{"compound": "substitutional tin (Sn_Ga) near the interface in an amorphous Al2O3-on-InGa3Zn2O8 stack, both layers amorphous", "system": "layer: amorphous InGa3Zn2O8, distance from interface 1: 0.7 Å, bonded atoms: 4 O", "method": "r2SCAN", "remark": "one site in one model; one charge is only metastable; the glass itself may hold the carrier; includes a wider rearrangement of the stack; not converged with the cell's size; the same calculation in HSE06 missed its lab check", "Et − Ev (+1/-1), a-InGa3Zn2O8 [eV]": 1.88}
{"compound": "N on O's site near the interface of amorphous HfO2 on amorphous InGa3Zn2O8", "system": "1.9 Å into the amorphous HfO2 from interface 1, at a site bonded to 3 Hf + 1 Zn", "method": "HISS", "remark": "one site in one model; a metastable level in HSE06; the same calculation in HSE06 missed its lab check", "Et − Ev (0/-1), a-InGa3Zn2O8 [eV]": 2.72}